ωB97X-D3(BJ) gives the activated complex in the gas-phase protolytic reaction between RuF5 and HBr that yields RuBrF4 and HF (quartet state) an imaginary frequency magnitude of 785 cm-1, a Hirshfeld charge of the first reactant fragment of -0.16 e and an integrated spin density on the atoms of reactant 1 of 2.99.
HSE06 on r2SCAN geometries gives an O atom (bonded to 1 In and 3 Zn; 3.94 Å from the defect) at an O vacancy holding two H (charge +2; as one H on metal and a hydroxyl; the missing O was bonded to 2 In and 2 Zn; nearest metals In at 2.1 Å, Zn at 2.1 Å, Zn at 2.4 Å, In at 2.8 Å and Zn at 3.0 Å) in amorphous In-Zn-O with In:Zn = 1:2 (remark: such values missed their lab check; a learned potential made the glass) a ¹⁷O quadrupole coupling C_Q (eQV_zz/h) of 3.21 MHz.
HISS predicts that near-interface Ga dangling bond (N3 backbonds) + SH, SiO2 on polar Al0.25Ga0.75N (0.6 Å from interface 1 on the Al0.25Ga0.75N side, metal-face Al0.25Ga0.75N(0001) in contact with SiO2) (remark: one site in one model; a lower structure may be missing; the passivant also bonds to other atoms; the passivant doesn't stay bonded at the defect; the defect moves or rebonds away from this site; its depth differs with its charge; the same calculation in HSE06 missed its lab check) has a thermodynamic charge transition level ε(+2/+1) referenced to the Al0.25Ga0.75N valence band maximum of 1.49 eV.
r2SCAN+rVV10 gives a neutral Si atom on In's site in clean InN(0001)-2×2 with In adatoms (1.30 nm² cell) (remark: the polar slab has an unscreened field) a Bader charge of the Si atom (in an adatom's place) of -0.11 e, a Bader charge of the Si atom (in the top atomic layer (a site that bears an adatom)) of 2.51 e, a Bader charge of the Si atom (in the top atomic layer (a threefold site)) of 2.95 e, a q(Si) from Bader partitioning, layer 3 of 3.10 e and a Bader charge of the Si atom in the fifth atomic layer of 3.10 e.
PBEsol gives InAs [F-43m] (under isotropic tensile stress) a hydrostatic stress σh (tension positive) at 12% average linear strain of 8.29 GPa, a hydrostatic stress σh (tension positive) at 14% average linear strain of 8.39 GPa, a hydrostatic stress σh (tension positive) at 16% average linear strain of 8.34 GPa and a hydrostatic stress σh (tension positive) at 18% average linear strain of 8.17 GPa.
r2SCAN gives Cl bound to the Nb vacancy in Nb4N3 [I4/mmm] (lowest-energy Nb site, Cl coordinated by 5 Nb and 8 N) a net Bader charge of chlorine of -0.75 e and a V_Bader(Cl) of 16.9 Å³.
r2SCAN on r2SCAN+rVV10 geometries gives a surface Si atom (bonded to 3 O, and to C of the adsorbate; 1.4 Å below the adsorbate-free surface's top heavy atom) beside reacted CF2 (turned into CF3 (with F from the slab, on Si)) on (101) face of alpha-cristobalite (SiO2) bearing 4.9 fluorine atoms per square nanometer (0.61 nm⁻² coverage) (remark: other products may be lower) a ground-state Bader charge of Si of 3.14 e and a Si Bader charge (core-hole state, incl. hole charge) of 3.06 e.
PBEsol on r2SCAN geometries predicts that an added Ni atom in a-LaAlO3 (net charge 0, mean of per-cell minimum-energy sites) (remark: not checked against measurements; a learned potential made the glass) has an incorporation energy with respect to bulk Ni of 1.53 eV and a solution energy relative to an isolated Ni atom of -3.93 eV.
LAK on r2SCAN geometries gives a Ga atom (bonded to 5 O; 3.73 Å from the defect) at an O vacancy (charge 0; the missing O was bonded to 1 Ga and 2 Zn; nearest metals Ga at 1.5 Å, Zn at 1.6 Å, Zn at 1.7 Å, Zn at 3.5 Å and Zn at 3.6 Å) in amorphous Ga-Zn-O with Ga:Zn = 1:1 (remark: such values missed their lab check; a learned potential made the glass) a C_Q(⁷¹Ga) of 23.1 MHz.
RPBE on rescaled r2SCAN geometries predicts that an isolated [10-10] nanowire with a diameter of 0.61 nm, made of Al3Ni2 [P-3m1] (modeled as a periodic Al9Ni6 cell of 15 atoms) has a DOS at EF of 0.272 states/(eV atom).
r2SCAN+rVV10 gives the etch step *TaCl2 + *Cl → TaCl3(g) (the Ta is an adatom, and takes Cl from the terrace) on Ta(110) with a terrace Cl density of 0.8 per nm² (cell area 1.23 nm²) (remark: the saddle may be that of another motion) an atomic charge of the reacting Cl atom at the transition state from Bader analysis of -0.75 e.
LDA on PBEsol geometries gives Zr randomly substituted for Cu in Cu [Fm-3m] (c = 5.8/100 per lattice site) a DOS at EF of 0.38 states/(eV atom).
RPBE//rev-vdW-DF2 gives the reaction Ir(C2H4)2(Cp)* + O* → Ir(cyclo[CCHCHCHCH])(C2H4)2* + OH* on Ir(211) precovered with 7.7 O per nm² (A = 1.82 nm²) (remark: the barrier may be too high, as the path starts above the reactants' lowest state; it binds differently on the clean surface; the clean surface's cell may differ in width) a transition-state energy relative to that on the clean surface, both referenced to the gas phase of 2.89 eV.
RPBE//r2SCAN+rVV10 predicts that the ligand transfer Cl* + Zn(C2H5)2 → C2H5* + ZnCl(C2H5), which hands C2H5 to a top Cu atom (originally bonded to 3 Cl) on CuCl(110) (cell area 1.60 nm²) (remark: not checked against measurements; other bonds change too; the product has a lower form; the whole slab distorted, so it may not be the real surface) has a reaction energy at infinite separation of both reactants and products of 0.38 eV and a desorption energy of the gaseous reaction product of -0.73 eV.
ωB97M-V//r2SCAN+rVV10 predicts that the reaction Mg* + 2 F* + 2 CF3COOH(g) → Mg vacancy + Mg(CF3COO)2(g) + 2 HF(g) at a top Mg atom (originally bonded to 5 F) on MgF2(110) (cell area 1.58 nm²) (remark: r2SCAN+rVV10 missed its lab check on which materials etch) has an overall energy of reaction per atom etched of 5.07 eV.
r2SCAN+rVV10 predicts that the etch step *AlF + *O + HF(g) + H2O(g) → *AlF-F + *O-H + H2O(g) (HF splitting its H-F bond over AlF and O, with H2O as the proton's relay) on a-Al2O3 surface at a coverage of 7.2 F nm⁻² (one Al at the site, coordinated before reaction to one F (1.78 Å) and four O (1.80, 1.88, 1.88, 1.88 Å), cell area 1.11 nm²) (remark: not checked against measurements; a surface atom is also pulled from its site; one patch of a glass that a learned potential made; one site of one small amorphous model; the surface is metastable, as it has a lower form) has an energy of reaction for infinitely separated reactants and products of -1.40 eV, an E(adsorbed products) − E(separated reactants) of -2.42 eV and an energy required to desorb the volatile reaction product of 1.03 eV.
RPBE//rev-vdW-DF2 gives TaBr5 adsorbed on Al-terminated Al3Ta(110) precovered with 7.2 CH3 per nm² (1.4 nm² cell) (remark: the same calculation in rev-vdW-DF2 missed its lab check on clean surfaces; an adsorbed state may be short-lived; the layer has a lower arrangement that the search missed) a binding energy to the surface (negative if bound) of 0.51 eV.
dielectric-dependent range-separated hybrid r2SCAN gives Si_W–V_S complex in free-standing monolayer 2H-WS2 (remark: such values missed their lab check) a (-/2-) charge transition level above the VBM of 3.00 eV, a (-/2-) charge transition level below the CBM of -0.07 eV and a defect level ε(-1/-2) with respect to the vacuum level of -3.43 eV.
r2SCAN gives a Zn atom (bonded to 4 O at 1.93 to 2.03 Å) in amorphous In-Zn-O with In:Zn = 1:3 (undefected host, quenched structure no. 6) (remark: such values missed their lab check; a learned potential made the glass) a ⁶⁷Zn quadrupole coupling constant (C_Q) of 25.0 MHz and a ηQ of 0.23.
RPBE//r2SCAN+rVV10 gives the reaction SiH2Br2(g) → SiH2Br* + Br* (dissociative adsorption; the two halves go to facing atoms of two dimer rows) at whichever two nearby dimer atoms give the lowest path (bare Ge and bare Ge) on clean (001) surface of germanium with 2×1 periodicity (surface supercell of 2.56 nm²) (remark: not checked against measurements) a binding energy before reaction (negative if bound) of 0.16 eV, an energy of reaction, from isolated reactants to product of -0.54 eV and an E_rxn at the most stable site found (product vs. separated reactants) of -0.62 eV.
HSE06 predicts that a near-interface Si vacancy at nitrided SiO2 on the polar faces of 4H-SiC (1.3 Å into the 4H-SiC from interface 2, the C face, (000-1), of 4H-SiC against nitrided SiO2, at a site bonded to 2 C + 2 N) (remark: one site in one model; one charge is only metastable; includes a wider rearrangement of the stack; this method missed its lab check) has a defect level (-2/-3) above EV of 4H-SiC of 3.53 eV, a -2/-3 ionization level below the CBM of 4H-SiC of -0.39 eV, a trap energy ET − EV for the -2/-3 transition, with respect to the a-SiO2 valence band of 5.81 eV and an energy from the -2/-3 transition level up to the amorphous SiO2 CBM of 1.66 eV.
HSE06 gives Al on Si's site next to vanadium (V, which isn't a vacancy) on Si's site in 4H-SiC [P63mc] (4H polytype, charge -1, spin 1/2, on the hexagonal site of Si and the quasi-cubic site of Si, about Cs symmetry) a total aluminum spin population of 0.00 electrons, a total carbon spin population of -0.08 electrons, a total silicon spin population of 0.06 electrons and a total vanadium spin population of 1.02 electrons.
rev-vdW-DF2 gives the band of the Mo-F stretch of F bonded to Mo (one mode per cell) at the reacting site after the step MoF6 → MoF5* + F* on bare (111)-oriented Rh (simulation cell of 1.0 nm²) (remark: such values missed their lab check in r2SCAN+rVV10; the product may have lower forms) a harmonic wavenumber of 654 cm-1.
HSE06 predicts that missing oxygen atom in amorphous In-Ga-Mg oxide with In, Ga and Mg in the atomic ratio 1:1:1 (site-averaged value) (remark: a learned potential made the glass; probably too shallow; leaves out levels buried in the valence band, so may be too shallow) has a filled Kohn-Sham defect level relative to the conduction band minimum, charge 0 of -1.67 eV.